## gas-phase dissociative ionization e⁻ + TeMe(vinyl) → Te(vinyl) + CH3⁺ + 2 e⁻
B2GP-PLYP-D3(BJ)//ωB97X-D3(BJ) results
remark: not checked against measurements
thermochemical threshold energy at 0 K: 11.95 eV